{"formula": "BP (space group F-43m) doped with C to 1.3×10²¹ cm⁻³ (3.12% substitution of B)", "case": "periodic dopants in charge state q = 0, undoped lattice parameters from r2SCAN, w/o SOC", "xc": "r²SCAN", "remark": "the same calculation in HSE06 missed its lab check; the Fermi level is uncertain", "height of the Fermi level above the valence band top [eV]": 1.596}